DFT results

ordered GeS0.5Te0.5 [#6], +1% (001) biaxial strain
functional: PBE
average volume per atom: 27 Å3/atom

WTiAg2S6 [#146]
functional: PBE
density: 5.347 g cm⁻³
mean NN distance: 2.327 Å
cell parameter a: 6.362 Å
c-axis lattice parameter: 17.00 Å
⟨d⟩ from the Ti site to its 6 NNs: 2.509 Å

ordered Mg0.5Zn0.5F2 [#65]
functional: PBE
remark: doubtful: it includes the strain energy of another functional's geometry
ΔH_f: -2.9 eV per atom

CuFeSr2O6 [#225]
functional: SCAN
average DOS within approximately ±0.2 eV of the Fermi level: 0.325 states/eV per atom
electron spin polarization in an energy window around E_F: -75.20 %
maximum local spin moment: 2.505 μB

hexagonal FeGe [P6/mmm], no spin
functional: PBE
energy relative to the ferromagnetically initialized state: 221.7 meV per Fe atom

ordered CdS0.5Se0.5 [#156], under 2 GPa pressure
functional: PBE+D4
average volume per atom: 26 Å3/atom

half-Heusler IrMnSb [F-43m], -2.4% uniaxial strain along [001]
functional: PBEsol
magnetic moment per atom: 1.0 μB/atom
experiment: unstrained IrMnSb (C1_b half-Heusler, F-43m): saturation moment per atom 1.27 μB

ilmenite-type manganese metastannate, under 3 GPa pressure
functional: PBEsol
maximum local spin moment: 4.293 μB